Task: estimate the transition-state theory on r²SCAN+rVV10 result for the reaction [C2H5S]* + Ru(tmm)(CO)3 → [C2H5S]Ru(tmm)(CO)2* + CO (Ru(tmm)(CO)3 = tricarbonyl(trimethylenemethane)ruthenium) at a full inhibitor layer of ethanethiol (bound by EtSH → C2H5S* + ½ H2; 6.1 per nm²), less one molecule per cell, on clean Cu(111) (at a gas pressure of 10 Pa, in a 1.48 nm² simulation cell) (remark: not checked against measurements; from a constrained structure, not a true saddle; with estimated vibrations).
Answer: Arrhenius activation energy referenced to the adsorbed state at 250 °C 1.94 eV, lg(A/s⁻¹) for the forward reaction of the adsorbed reactant, T = 250 °C 13.0, base-10 logarithm of the unimolecular rate constant from the adsorbed state in s⁻¹ at 250 °C -5.7, common logarithm of the rate coefficient for the reverse process (per second) at 250 °C 6.9 and log10 of the reaction probability per surface collision at 250 °C -19.3

Task: estimate the transition-state theory on HSE06-D3(BJ)//r²SCAN+rVV10 result for the reaction O-H* + SiMe(NMe2)3 → O-SiMe(NMe2)2* + HNMe2 (SiMe(NMe2)3 = tris(dimethylamino)(methyl)silane) on methylated a-SiO$_{2}$ (SiOCH model) with 2.8 Si-CH$_{3}$ and 1.4 OH per nm² (at a gas pressure of 10 Pa, in a 1.45 nm² simulation cell) (remark: r2SCAN+rVV10 missed its lab check on sticking probabilities; one patch of a glass that a learned potential made; the slab may have a lower form).
Answer: Arrhenius activation energy referenced to the adsorbed state at 250 °C 0.72 eV, base-10 logarithm of the unimolecular rate constant from the adsorbed state in s⁻¹ at 250 °C 3.7, common logarithm of the rate coefficient for the reverse process (per second) at 250 °C -3.3 and log10 of the reaction probability per surface collision at 250 °C -6.6

Q: What does transition-state theory on optB88-vdW//r²SCAN+rVV10 give for the reaction [C2H3O2]* + Hf(MeCp)2Me2 → Me* + [C2H3O2]Hf(MeCp)2Me* (Hf(MeCp)2Me2 = dimethylbis(methylcyclopentadienyl)hafnium) at a full inhibitor layer of acetic acid (bound by AcOH + OH* → C2H3O2* + H2O; 6.7 per nm²) on a-HfO$_{2}$ (6.7 OH/nm²) (at a gas pressure of 10 Pa, in a 1.19 nm² simulation cell) (remark: not checked against measurements; from a constrained structure, not a true saddle; one patch of a glass that a learned potential made; with estimated vibrations)?
A: The Arrhenius activation energy referenced to the adsorbed state at 250 °C is 2.08 eV, the base-10 logarithm of the unimolecular rate constant from the adsorbed state in s⁻¹ at 250 °C is -8.7 and the log10 of forward reaction events per site per second at 250 °C, disregarding the reverse reaction is -13.6.

Task: estimate the transition-state theory on optB88-vdW//r²SCAN+rVV10 result for the reaction C4H12NSi* + H2 → C4H13NSi + H* at a full inhibitor layer of bis(dimethylamino)dimethylsilane (bound by SiMe2(NMe2)2 → SiC4H12N* + C2H6N*; 1.1 per nm²) on bare TiN(100) (1.78 nm² cell, gas at 10 Pa) (remark: r2SCAN+rVV10 missed its lab check on layers' densities and losses; its electronic state is in doubt; other bonds change too).
Answer: Arrhenius activation energy referenced to the adsorbed state at 250 °C 2.27 eV, base-10 logarithm of the unimolecular rate constant from the adsorbed state in s⁻¹ at 250 °C -8.7, common logarithm of the rate coefficient for the reverse process (per second) at 250 °C -1.3, Arrhenius-form activation energy for release of the gaseous product from the surface at 250 °C 1.12 eV, log10 of the desorption rate constant of the gaseous product in s⁻¹ at 250 °C 8.1 and log10 of the reaction probability per surface collision at 250 °C -24.6

Q: What does transition-state theory on rev-vdW-DF2//r²SCAN+rVV10 give for the reaction C5H13O3Si* + H2O → C5H14O3Si + OH* at a full inhibitor layer of trimethoxy(propyl)silane (bound by Si(nPr)(OMe)3 + H* → SiC5H13O2* + CH4O; 1.6 per nm²) on a-Ta$_{2}$O$_{5}$ (4.7 OH/nm²) (at a gas pressure of 10 Pa, in a 1.27 nm² simulation cell) (remark: r2SCAN+rVV10 missed its lab check on layers' densities and losses; one patch of a glass that a learned potential made; the slab has a lower form)?
A: The Arrhenius activation energy referenced to the adsorbed state at 250 °C is 1.00 eV, the base-10 logarithm of the unimolecular rate constant from the adsorbed state in s⁻¹ at 250 °C is 2.2, the common logarithm of the rate coefficient for the reverse process (per second) at 250 °C is 5.5, the Arrhenius-form activation energy for release of the gaseous product from the surface at 250 °C is 1.31 eV, the log10 of the desorption rate constant of the gaseous product in s⁻¹ at 250 °C is 7.5 and the log10 of the reaction probability per surface collision at 250 °C is -9.5.

Task: estimate the transition-state theory on rev-vdW-DF2//r²SCAN+rVV10 result for the reaction MoCl5 → MoCl4* + Cl* at a full inhibitor layer of benzotriazole (bound by benzotriazole + OH* → C6H4N3* + H2O; 3.6 per nm²), less one molecule per cell, on a-Al$_{2}$O$_{3}$ (7.2 OH/nm²) (at a gas pressure of 10 Pa, in a 1.11 nm² simulation cell) (remark: not checked against measurements; an unconfirmed saddle; one patch of a glass that a learned potential made; the slab has a lower form; with estimated vibrations).
Answer: Arrhenius activation energy referenced to the adsorbed state at 400 °C 1.08 eV, base-10 logarithm of the unimolecular rate constant from the adsorbed state in s⁻¹ at 400 °C 5.1 and log10 of forward reaction events per site per second at 400 °C, disregarding the reverse reaction 0.1

Task: estimate the transition-state theory on rev-vdW-DF2//r²SCAN+rVV10 result for the reaction Ru(EtCp)2 → C14H17Ru* + H* (by C-H scission, and then H2O leaves to the gas; Ru(EtCp)2 = bis(ethylcyclopentadienyl)ruthenium) at a full inhibitor layer of (dimethylamino)trimethylsilane (bound by SiMe3(NMe2) + H* → SiC3H9* + C2H7N; 2.8 per nm²), less one molecule per cell, on Cu native-oxide surrogate, Cu$_{2}$O(100) with 5.6 bridging OH per square nanometer (at a gas pressure of 10 Pa, in a 1.43 nm² simulation cell) (remark: not checked against measurements; from a constrained structure, not a true saddle; the highest top is that of the by-product's leaving; the true top may be higher; with estimated vibrations).
Answer: Arrhenius activation energy referenced to the adsorbed state at 250 °C 1.66 eV, base-10 logarithm of the unimolecular rate constant from the adsorbed state in s⁻¹ at 250 °C -3.0 and log10 of the reaction probability per surface collision at 250 °C -15.4

Q: What does transition-state theory on r²SCAN+rVV10 give for the reaction MoO2(acac)2 → MoO(acac)2* + O* (MoO2(acac)2 = bis(acetylacetonato)dioxomolybdenum) at a full inhibitor layer of acetylacetone (enol) (bound by Hacac → C5H7O2* + ½ H2; 3.3 per nm²) on clean Mo(110) (at a gas pressure of 10 Pa, in a 1.54 nm² simulation cell) (remark: not checked against measurements; from a constrained structure, not a true saddle; the inhibitors move aside, over an unknown barrier; the top may be a constrained point on the way into the layer; with estimated vibrations)?
A: The Arrhenius activation energy referenced to the adsorbed state at 250 °C is 1.19 eV, the lg(A/s⁻¹) for the forward reaction of the adsorbed reactant, T = 250 °C is 12.1, the base-10 logarithm of the unimolecular rate constant from the adsorbed state in s⁻¹ at 250 °C is 0.6, the common logarithm of the rate coefficient for the reverse process (per second) at 250 °C is 5.1 and the log10 of forward reaction events per site per second at 250 °C, disregarding the reverse reaction is -6.4.

Q: What does transition-state theory on rev-vdW-DF2//r²SCAN+rVV10 give for the reaction Ru(PhEt)(Et-chd) → Ru(PhEt)* + Et-chd* (Ru(PhEt)(Et-chd) = (1-ethyl-1,4-cyclohexadiene)(ethylbenzene)ruthenium) at a full inhibitor layer of bis(dimethylamino)dimethylsilane (bound by SiMe2(NMe2)2 → SiC6H17N2* + ½ H2; 1.9 per nm²), less one molecule per cell, on clean Ru(0001) (at a gas pressure of 10 Pa, in a 1.57 nm² simulation cell) (remark: not checked against measurements; with estimated vibrations)?
A: The Arrhenius activation energy referenced to the adsorbed state at 250 °C is 0.88 eV, the base-10 logarithm of the unimolecular rate constant from the adsorbed state in s⁻¹ at 250 °C is 4.6 and the log10 of forward reaction events per site per second at 250 °C, disregarding the reverse reaction is 3.6.

Task: estimate the transition-state theory on r²SCAN+rVV10 result for the reaction OH* + H2 → H* + H2O on a-WO$_{3}$ with 4.1 OH/nm² (W native oxide model) (at a gas pressure of 10 Pa, in a 1.46 nm² simulation cell) (remark: this method missed its lab check on barriers; an upper limit; from a constrained structure, not a true saddle; one patch of a glass that a learned potential made; with estimated vibrations).
Answer: Arrhenius activation energy referenced to the adsorbed state at 250 °C 1.64 eV, lg(A/s⁻¹) for the forward reaction of the adsorbed reactant, T = 250 °C 12.3, base-10 logarithm of the unimolecular rate constant from the adsorbed state in s⁻¹ at 250 °C -3.5 and log10 of the reaction probability per surface collision at 250 °C -16.8

Task: estimate the transition-state theory on optB88-vdW//r²SCAN+rVV10 result for the reaction O-H* + Ru(tmm)(CO)3 → O-Ru(CO)3(tmm·H)* (Ru(tmm)(CO)3 = tricarbonyl(trimethylenemethane)ruthenium) at a full inhibitor layer of bis(dimethylamino)dimethylsilane (bound by SiMe2(NMe2)2 + H* → SiC4H12N* + C2H7N; 2.0 per nm²), less one molecule per cell, on a-TiO$_{2}$ (4.1 OH/nm²) (at a gas pressure of 10 Pa, in a 1.46 nm² simulation cell) (remark: not checked against measurements; one patch of a glass that a learned potential made; with estimated vibrations).
Answer: Arrhenius activation energy referenced to the adsorbed state at 250 °C 1.07 eV, base-10 logarithm of the unimolecular rate constant from the adsorbed state in s⁻¹ at 250 °C 2.5, common logarithm of the rate coefficient for the reverse process (per second) at 250 °C 2.7 and log10 of forward reaction events per site per second at 250 °C, disregarding the reverse reaction -2.9

Q: What does transition-state theory on optB88-vdW//r²SCAN+rVV10 give for the reaction N-H* + Ru(EtCp)2 → N-Ru(EtCp)* + EtCpH (Ru(EtCp)2 = bis(ethylcyclopentadienyl)ruthenium) at a full inhibitor layer of trichloro(propyl)silane (bound by Si(nPr)Cl3 + H* → SiC3H7Cl2* + HCl; 2.6 per nm²), less one molecule per cell, on a-Si$_{3}$N$_{4}$ with 4.3 NH$_{2}$/nm² and 4.3 NH/nm² (at a gas pressure of 10 Pa, in a 1.16 nm² simulation cell) (remark: not checked against measurements; its edge-sharing tetrahedra may be unusually reactive; one patch of a glass that a learned potential made; the slab has a lower form; with estimated vibrations)?
A: The Arrhenius activation energy referenced to the adsorbed state at 250 °C is 3.48 eV, the base-10 logarithm of the unimolecular rate constant from the adsorbed state in s⁻¹ at 250 °C is -20.6, the common logarithm of the rate coefficient for the reverse process (per second) at 250 °C is 6.0 and the log10 of the reaction probability per surface collision at 250 °C is -30.4.

Q: What does transition-state theory on r²SCAN+rVV10 give for the reaction acetone → C3H5O* + H* (by C-H scission) on bare W(110) (1.13 nm² cell, gas at 10 Pa) (remark: this method missed its lab check on sticking probabilities; the adsorbed molecule has a nearly broken bond)?
A: The Arrhenius activation energy referenced to the adsorbed state at 250 °C is 0.34 eV, the lg(A/s⁻¹) for the forward reaction of the adsorbed reactant, T = 250 °C is 13.2 and the base-10 logarithm of the unimolecular rate constant from the adsorbed state in s⁻¹ at 250 °C is 9.9.

Q: What does transition-state theory on r²SCAN+rVV10 give for the reaction MoOF4 → MoF4* + O* on bare Pt(111) (1.07 nm² cell, gas at 10 Pa) (remark: this method missed its lab check on sticking probabilities; its electronic state is in doubt; with estimated vibrations)?
A: The Arrhenius activation energy referenced to the adsorbed state at 250 °C is 1.12 eV, the lg(A/s⁻¹) for the forward reaction of the adsorbed reactant, T = 250 °C is 12.1, the base-10 logarithm of the unimolecular rate constant from the adsorbed state in s⁻¹ at 250 °C is 1.3, the common logarithm of the rate coefficient for the reverse process (per second) at 250 °C is 6.0 and the log10 of forward reaction events per site per second at 250 °C, disregarding the reverse reaction is -5.0.

Q: What does transition-state theory on HSE06-D3(BJ)//r²SCAN+rVV10 give for the reaction MoCl5 → MoCl4* + Cl* at a full inhibitor layer of bis(dimethylamino)dimethylsilane (bound by SiMe2(NMe2)2 + H* → SiC4H12N* + C2H7N; 2.3 per nm²), less one molecule per cell, on monoclinic ZrO$_{2}$($\bar{1}$11), hydroxylated (4.5 bridging OH per nm²) (at a gas pressure of 10 Pa, in a 1.33 nm² simulation cell) (remark: not checked against measurements; from a constrained structure, not a true saddle; with estimated vibrations)?
A: The Arrhenius activation energy referenced to the adsorbed state at 400 °C is 0.98 eV, the base-10 logarithm of the unimolecular rate constant from the adsorbed state in s⁻¹ at 400 °C is 6.3 and the log10 of forward reaction events per site per second at 400 °C, disregarding the reverse reaction is 4.1.

Q: What does transition-state theory on r²SCAN+rVV10 give for the reaction Cl* + PH2(tBu) → PH(tBu)* + HCl (PH2(tBu) = (tert-butyl)phosphine) on Si(100)-(2×1), with one Cl on each dimer atom (1.18 nm² cell, gas at 10 Pa) (remark: this method missed its lab check on sticking probabilities; a higher saddle may lie on the way; the saddle may be that of another motion)?
A: The Arrhenius activation energy referenced to the adsorbed state at 250 °C is 1.05 eV, the lg(A/s⁻¹) for the forward reaction of the adsorbed reactant, T = 250 °C is 10.4, the base-10 logarithm of the unimolecular rate constant from the adsorbed state in s⁻¹ at 250 °C is 0.3, the common logarithm of the rate coefficient for the reverse process (per second) at 250 °C is 6.4 and the log10 of the reaction probability per surface collision at 250 °C is -13.9.